Simulation summary

scalar-relativistic MP2 gives the O–Nb pair (neutral atoms, isolated) (energies in the center-of-mass system, classical scattering by the repulsive branch of the lowest state identified) (remark: not checked against measurements) a momentum-transfer cross section at 100 eV of 2.50 Å², a momentum-transfer cross section at 300 eV of 1.58 Å² and a momentum-transfer cross section at 1000 eV of 0.792 Å².
scalar-relativistic r²SCAN predicts that an isolated pair of neutral Sr and Pt atoms (lowest electronic state found, classical scattering by the repulsive part of the potential, by centre-of-mass energy) (remark: not checked against measurements) has a momentum-transfer cross section at 100 eV of 4.97 Å², a momentum-transfer cross section at 300 eV of 3.31 Å², a momentum-transfer cross section at 1000 eV of 1.93 Å² and a momentum-transfer cross section at 3000 eV of 1.07 Å².
scalar-relativistic Hartree-Fock gives the He–Pt pair (neutral atoms, isolated) (energies in the center-of-mass system, classical scattering by the repulsive branch of the lowest state identified) (remark: not checked against measurements) a momentum-transfer cross section at 100 eV of 1.68 Å², a momentum-transfer cross section at 300 eV of 0.911 Å², a momentum-transfer cross section at 1000 eV of 0.401 Å² and a momentum-transfer cross section at 3000 eV of 0.161 Å².
scalar-relativistic r²SCAN gives the Zn–I pair (neutral atoms, isolated) (energies in the center-of-mass system, classical scattering by the repulsive branch of the lowest state identified) (remark: not checked against measurements) a momentum-transfer cross section at 100 eV of 4.50 Å², a momentum-transfer cross section at 300 eV of 2.88 Å², a momentum-transfer cross section at 1000 eV of 1.62 Å² and a momentum-transfer cross section at 3000 eV of 0.849 Å².
scalar-relativistic LDA predicts that the Tc–Tl pair (neutral atoms, isolated) (energies in the center-of-mass system, classical scattering by the repulsive branch of the lowest state identified) (remark: not checked against measurements) has a momentum-transfer cross section at 100 eV of 5.53 Å², a momentum-transfer cross section at 300 eV of 3.57 Å², a momentum-transfer cross section at 1000 eV of 2.07 Å² and a momentum-transfer cross section at 3000 eV of 1.17 Å².
scalar-relativistic r²SCAN predicts that the Al–Ir pair (neutral atoms, isolated) (energies in the center-of-mass system, classical scattering by the repulsive branch of the lowest state identified) (remark: not checked against measurements) has a momentum-transfer cross section at 100 eV of 3.83 Å², a momentum-transfer cross section at 300 eV of 2.38 Å², a momentum-transfer cross section at 1000 eV of 1.24 Å² and a momentum-transfer cross section at 3000 eV of 0.629 Å².
scalar-relativistic ωB97M-V predicts that the Ag–Tl pair (neutral atoms, isolated) (energies in the center-of-mass system, classical scattering by the repulsive branch of the lowest state identified) (remark: not checked against measurements) has a momentum-transfer cross section at 100 eV of 5.83 Å², a momentum-transfer cross section at 300 eV of 3.81 Å², a momentum-transfer cross section at 1000 eV of 2.18 Å² and a momentum-transfer cross section at 3000 eV of 1.22 Å².
scalar-relativistic LDA gives an isolated pair of neutral Si and Re atoms (lowest electronic state found, classical scattering by the repulsive part of the potential, by centre-of-mass energy) (remark: not checked against measurements) a momentum-transfer cross section at 100 eV of 3.86 Å², a momentum-transfer cross section at 300 eV of 2.40 Å², a momentum-transfer cross section at 1000 eV of 1.26 Å² and a momentum-transfer cross section at 3000 eV of 0.641 Å².
scalar-relativistic Hartree-Fock gives the Cs–Hg pair (neutral atoms, isolated) (energies in the center-of-mass system, classical scattering by the repulsive branch of the lowest state identified) (remark: not checked against measurements) a momentum-transfer cross section at 100 eV of 6.23 Å², a momentum-transfer cross section at 300 eV of 4.03 Å², a momentum-transfer cross section at 1000 eV of 2.36 Å² and a momentum-transfer cross section at 3000 eV of 1.31 Å².
scalar-relativistic MP2 gives the Al–Sr pair (neutral atoms, isolated) (energies in the center-of-mass system, classical scattering by the repulsive branch of the lowest state identified) (remark: not checked against measurements) a momentum-transfer cross section at 100 eV of 3.98 Å², a momentum-transfer cross section at 300 eV of 2.16 Å², a momentum-transfer cross section at 1000 eV of 1.03 Å² and a momentum-transfer cross section at 3000 eV of 0.474 Å².
scalar-relativistic r²SCAN gives the Se–Cs pair (neutral atoms, isolated) (energies in the center-of-mass system, classical scattering by the repulsive branch of the lowest state identified) (remark: not checked against measurements) a momentum-transfer cross section at 100 eV of 5.45 Å², a momentum-transfer cross section at 300 eV of 3.32 Å², a momentum-transfer cross section at 1000 eV of 1.80 Å² and a momentum-transfer cross section at 3000 eV of 0.938 Å².
scalar-relativistic r²SCAN predicts that the K–Nb pair (neutral atoms, isolated) (energies in the center-of-mass system, classical scattering by the repulsive branch of the lowest state identified) (remark: not checked against measurements) has a momentum-transfer cross section at 100 eV of 4.16 Å², a momentum-transfer cross section at 300 eV of 2.49 Å², a momentum-transfer cross section at 1000 eV of 1.28 Å² and a momentum-transfer cross section at 3000 eV of 0.614 Å².
scalar-relativistic ωB97M-V gives the F–Au pair (neutral atoms, isolated) (energies in the center-of-mass system, classical scattering by the repulsive branch of the lowest state identified) (remark: not checked against measurements) a momentum-transfer cross section at 100 eV of 3.21 Å², a momentum-transfer cross section at 300 eV of 1.98 Å², a momentum-transfer cross section at 1000 eV of 1.04 Å² and a momentum-transfer cross section at 3000 eV of 0.511 Å².
scalar-relativistic ωB97M-V predicts that the B–Ar pair (neutral atoms, isolated) (energies in the center-of-mass system, classical scattering by the repulsive branch of the lowest state identified) (remark: not checked against measurements) has a momentum-transfer cross section at 100 eV of 2.07 Å², a momentum-transfer cross section at 300 eV of 1.02 Å², a momentum-transfer cross section at 1000 eV of 0.394 Å² and a momentum-transfer cross section at 3000 eV of 0.144 Å².
scalar-relativistic PBE0 predicts that the Br–Zr pair (neutral atoms, isolated) (energies in the center-of-mass system, classical scattering by the repulsive branch of the lowest state identified) (remark: not checked against measurements) has a momentum-transfer cross section at 100 eV of 4.84 Å², a momentum-transfer cross section at 300 eV of 2.95 Å², a momentum-transfer cross section at 1000 eV of 1.54 Å² and a momentum-transfer cross section at 3000 eV of 0.814 Å².
scalar-relativistic ωB97M-V gives the O–Fe pair (neutral atoms, isolated) (energies in the center-of-mass system, classical scattering by the repulsive branch of the lowest state identified) (remark: not checked against measurements) a momentum-transfer cross section at 100 eV of 1.94 Å², a momentum-transfer cross section at 300 eV of 1.15 Å², a momentum-transfer cross section at 1000 eV of 0.585 Å² and a momentum-transfer cross section at 3000 eV of 0.252 Å².